Simulation summary

According to SevenNet-l3i5 (machine-learned potential), substitutional zinc on the silicon site (next to 6 Ni and 2 Si) in platinum nickel silicide PtNi₃Si₄ [P2₁/m] (1/16 substitution) has an energy of substitution of 0.25 eV.
At the DFT (PBEsol) level, substitutional titanium on the tantalum site in tantalum niobium carbide TaNb₅C₃ [R3] (1/4 substitution) shows an energy of substitution of -0.05 eV.